Computed values

formula & symmetry & system & functional & remark & result \\
\hline
am-HfO$_2$ with a surface OH concentration of 6.7 per nm² & - & Hf atom (bonded to 4 I, and to 2 O of the surface) of intact adsorbed HfI4, adsorbed at an areal density of 0.84/nm² & r²SCAN on r²SCAN+rVV10 geometries & one small patch, and a learned potential made the glass & Hf Bader charge (ground state) 2.27 e; q$_{Bader}$(Hf) with the core hole (hole charge included) 2.11 e; extra electrons in the adsorbate's Bader volumes with the core hole relative to the ground state (overestimate of charge transfer) 0.25 \\
gaseous tetrakis(diethylamido)hafnium (Hf(NEt2)4) & - & Hf atom (bonded to 4 N), free molecule & r²SCAN on r²SCAN+rVV10 geometries & - & Hf Bader charge (ground state) 2.32 e; q$_{Bader}$(Hf) with the core hole (hole charge included) 2.31 e \\
silicon (100) surface in the 2×1 reconstruction with one hydrogen atom bonded to each dimer atom & - & Hf atom (in Br3Hf; bonded to 3 Br, and to Si of the surface) of the adsorbed product of the step Si-H* + HfBr4 → Si-HfBr3* + HBr, adsorbed at an areal density of 0.85/nm² & r²SCAN on r²SCAN+rVV10 geometries & the product may have lower forms & Hf Bader charge (ground state) 1.97 e \\
HfSiO$_4$ & I4$_1$/amd & N$_{\mathrm{O}}$-N$_{\mathrm{O}}$ complex, charge state 0 & r²SCAN & - & net atomic charge from Bader analysis for one Hf atom 5.7 Å from the center of the defect 2.74 e \\
single Hf atom on suspended monolayer h-BN with a six-atom nanopore (one ring missing) & - & relaxed adsorption geometry & r²SCAN+rVV10 & - & atoms-in-molecules (AIM) charge on Hf 1.60 e; Hirshfeld-partitioned spin magnetization on Hf 0.71 μ_B; total magnetic moment 0 μ_B; shortest Hf–N interatomic distance 2.12 Å; shortest Hf–B interatomic distance 2.40 Å \\
SiC & P6$_3$mc & hafnium occupying the silicon site at a fault with the (4,1) stacking sequence on the (0001) plane, 4H, Zhdanov sequence towards the Si face, q = 0 & r²SCAN (VASP) & - & Bader charge of Hf at the site nearest the fault plane 2.0 e; minimum Hf–C separation for the site nearest the fault plane 2.087 Å; off-center displacement of Hf at the site closest to the fault plane 0.01 Å; Bader charge of Hf far from the fault 2.0 e; minimum Hf–C distance far from the fault plane 2.091 Å; off-site shift Δr(Hf) at a site remote from the fault 0.07 Å \\
one Hf atom on a free-standing InSe monolayer missing one Se atom from its upper face & - & adsorption geometry, approach from the underside & r²SCAN+rVV10 & the atom pulls one of the sheet's from its place & atoms-in-molecules (AIM) charge on Hf 1.63 e; Hirshfeld-partitioned spin magnetization on Hf 0.00 μ_B; total magnetic moment 0 μ_B; shortest Hf–Se interatomic distance 2.41 Å; shortest Hf–In interatomic distance 2.85 Å \\
dehydrated amorphous SiO$_2$ surface exposing strained silicon atoms and bearing 1.4 free OH groups per square nanometer & - & Hf atom (bonded to 4 I, and to O of the surface) of intact adsorbed HfI4, adsorbed at an areal density of 0.69/nm² & r²SCAN on r²SCAN+rVV10 geometries & one small patch, and a learned potential made the glass; the surface is metastable, as it has a lower form; at best metastable, as a reacted form is lower & Hf Bader charge (ground state) 2.06 e; q$_{Bader}$(Hf) with the core hole (hole charge included) 1.82 e; extra electrons in the adsorbate's Bader volumes with the core hole relative to the ground state (overestimate of charge transfer) 0.11 \\
Ru & P63/mmc & Hf on Ru's site & r²SCAN & - & partial charge on hafnium from Bader analysis 1.61 e; magnetic moment on the Hf atom 0.0 μ_B; V$_{rel}$ 6.3 Å^3; d$_{min}$(Hf-Ru) 2.70 Å \\
Mo & Im-3m & Hf on Mo's site at the top of the slip by 1/2[11-1] on (112) & r²SCAN & - & Bader charge of Hf at the site nearest the fault plane 1.17 e; d$_{min}$(Hf–X) at the site nearest the fault plane, X = any neighboring atom 2.782 Å; Bader charge of Hf far from the fault 1.18 e; shortest interatomic distance to Hf at a site far from the fault 2.777 Å; ΔV$_{rel}$ at a site remote from the fault plane 4.1 Å^3 \\
OH/H-terminated Ge(100)-(2×1) (one of each per dimer, all OH on the same side of the dimer row) & - & Hf atom (in C9H24HfN3; bonded to 3 N, and to O of the surface) of the adsorbed product of the step O-H* + Hf(NEtMe)4 → O-Hf(NEtMe)3* + HNEtMe, adsorbed at an areal density of 0.78/nm² & r²SCAN on r²SCAN+rVV10 geometries & the product may have lower forms & Hf Bader charge (ground state) 2.38 e; q$_{Bader}$(Hf) with the core hole (hole charge included) 2.39 e; extra electrons in the adsorbate's Bader volumes with the core hole relative to the ground state (overestimate of charge transfer) 0.26 \\
ZrHfO$_4$ & Pc & V$_{\mathrm{O}}$-V$_{\mathrm{O}}$ complex, polar orthorhombic phase, Hf and Zr in alternate (001) planes, charge 0, on the O site with 2 Hf at 2.12 to 2.24 Å and 2 Zr at 2.15 to 2.26 Å, atom: Hf with 5 O at 2.07 to 2.18 Å, 2.1 Å from the defect & r²SCAN & the vacancy's electrons may be shared out unevenly & net Bader charge on Hf in the ground state 2.14 e; change in Hf Bader charge relative to the perfect crystal -0.52 e \\
one Hf adatom on free-standing monolayer 1T-PtSe$_2$ with one Pt vacancy & - & adsorption geometry, approach from the underside & r²SCAN+rVV10 & the atom pulls one of the sheet's from its place & atoms-in-molecules (AIM) charge on Hf 2.02 e; Hirshfeld-partitioned spin magnetization on Hf 0.00 μ_B; total magnetic moment 0 μ_B; shortest Hf–Se interatomic distance 2.62 Å \\
AlNi & Pm$\bar{3}$m & Hf$_{\mathrm{Al}}$ & r²SCAN & - & partial charge on hafnium from Bader analysis 1.49 e; magnetic moment on the Hf atom 0.0 μ_B; V$_{rel}$ 9.5 Å^3; d$_{min}$(Hf-Ni) 2.55 Å; d$_{min}$(Hf-Al) 2.91 Å \\
amorphous HfO2 between Ti3AlC(001) electrodes & - & Hf atom (bonded to 8 O at 2.07 to 2.48 Å; 5.1 Å into the amorphous HfO2 from the electrode's outer plane) in a stack & r²SCAN & one small model of the interface; the stack's own moments are left out & Hf Bader charge (ground state) 2.71 e \\
gaseous tetrakis(ethylmethylamido)hafnium (Hf(NEtMe)4) & - & Hf atom (bonded to 4 N), isolated molecule & r²SCAN on r²SCAN+rVV10 geometries & - & Hf Bader charge (ground state) 2.32 e; q$_{Bader}$(Hf) with the core hole (hole charge included) 2.30 e \\